Simulation summary

bare Mo(110), Al atom (bonded to 3 H and N, and to 3 Mo of the surface) of intact adsorbed AlH3(NMe3), coverage 0.89 per nm² by r2SCAN+rVV10 (remark: at best metastable, as a reacted form is lower) => Al-H bond length (min) 1.78 Å, Al-H bond length (max) 1.79 Å, Al–N bond length 1.99 Å, min. Al-Mo bond length (to surface) 2.58 Å, d$_{max}$(Al–Mo_surf) 2.63 Å, vertical position with respect to the top non-H surface atom prior to adsorption 2.0 Å